{"formula": "HfZrSi2O8", "sg": "I-4m2", "case": "-4.5% biaxial strain in the (110) plane", "xc": "r²SCAN", "electron effective mass [electron masses]": 1.74}
{"formula": "SrCaHf2O6", "sg": "Fm-3m", "xc": "GGA-PBEsol", "electron effective mass [electron masses]": 0.48}
{"formula": "Ga1 N4 Sc1 Y2", "sg": "R3m, #160", "xc": "GGA-PBEsol", "electron effective mass [electron masses]": 0.29}
{"formula": "Li2TeO3", "sg": "Cmm2", "xc": "PBE+D4", "electron effective mass [electron masses]": 0.86}
{"formula": "Al1 B1 Ga1 N3", "sg": "P3m1, #156", "xc": "r²SCAN", "electron effective mass [electron masses]": 0.40}
{"formula": "O2 Sn1 Zn1", "sg": "Cm, #8", "xc": "rev-vdW-DF2", "electron effective mass [electron masses]": 0.63}
{"formula": "Ga2AlPAs2", "sg": "P3m1", "xc": "GGA-PBE", "electron effective mass [electron masses]": 0.06}
{"formula": "Al4 As1 P3", "sg": "Pm, #6", "xc": "GGA-PBEsol", "remark": "doubtful", "electron effective mass [electron masses]": 0.31}
{"formula": "Mg2 O6 Si1 Ti1", "sg": "R3, #146", "xc": "PBE+U", "electron effective mass [electron masses]": 2.17}
{"formula": "La2YLuO6", "sg": "P21/c", "xc": "GGA-PBE", "electron effective mass [electron masses]": 2.32}
{"formula": "Al1 Ga3 P4", "sg": "Cm, #8", "xc": "GGA-PBEsol", "remark": "doubtful", "electron effective mass [electron masses]": 0.32}
{"formula": "S1 Se2 Te2 Zn5", "sg": "R3m, #160", "case": "uniaxial strain ε = +2.4% along [11-20]", "xc": "GGA-PBE", "remark": "doubtful: the differences between the cells may be largely numerical noise or rounding", "electron effective mass [electron masses]": 0.08}
{"formula": "S5 Se1 Sn3", "sg": "P3m1, #156", "case": "uniaxial strain ε = +1% along [11-20]", "xc": "PBE+D3(BJ)", "electron effective mass [electron masses]": 0.37}
{"formula": "GaBPSb", "sg": "P3m1", "xc": "DFT-LDA", "electron effective mass [electron masses]": 0.36}
{"formula": "CuGaW2O8", "sg": "P2", "case": "-1.5% biaxial strain in the (001) plane", "xc": "GGA-PBE", "electron effective mass [electron masses]": 1.43}
{"formula": "Al2 Cd1 O4", "sg": "Fd-3m, #227", "case": "at the lattice parameters of ZnAl2O4", "xc": "r²SCAN", "electron effective mass [electron masses]": 0.38}
{"formula": "Ge1 O6 Si2", "sg": "C2, #5", "case": "ε_biax = +3% in the (001) plane", "xc": "r²SCAN", "electron effective mass [electron masses]": 0.53}
{"formula": "Pb2ZrTiO6", "sg": "R3m", "xc": "DFT-LDA", "electron effective mass [electron masses]": 1.20}
{"formula": "Mo3 O8 W1", "sg": "P-6m2, #187", "case": "uniaxial strain ε = -2% along [1-100]", "xc": "rev-vdW-DF2", "electron effective mass [electron masses]": 0.66}
{"formula": "Al1 Cd1 Ga1 S4", "sg": "I-4, #82", "xc": "GGA-PBEsol", "electron effective mass [electron masses]": 0.23}
{"formula": "Au1 Bi1 Cl4", "sg": "Cmmm, #65", "xc": "r²SCAN+D3(BJ)", "electron effective mass [electron masses]": 0.46}
{"formula": "cassiterite (SnO2)", "case": "ε_biax = +1% in the (001) plane", "xc": "DFT-LDA", "electron effective mass [electron masses]": 0.16, "experiment": "unstrained SnO2 (rutile, P42/mnm): electron mass = 0.24 m_e"}
{"formula": "Ca1 Hf1 O8 Ta2", "sg": "P2, #3", "case": "uniaxial strain ε = -2.4% along [001]", "xc": "optB88-vdW", "electron effective mass [electron masses]": 1.44}
{"formula": "Zn3CdSn2O8", "sg": "Pm", "case": "-2.4% uniaxial strain along [001]", "xc": "AM05", "electron effective mass [electron masses]": 0.16}